DFT results

When rhombohedral BiScS3 (R3c, no. 161) is calculated with r2SCAN, the percent change in lattice parameter a per 1% change in volume is 0.28 and the relative change in cell parameter c (%) for a relative volume change of 1% is 0.44.
When orthorhombic CaCuO2 (Cmmm, no. 65) is calculated with r2SCAN, the percent change in lattice parameter a per 1% change in volume is 0.23, the axial strain ε_b (%) at a volume strain of 1% is 0.24 and the relative change in cell parameter c (%) for a relative volume change of 1% is 0.54.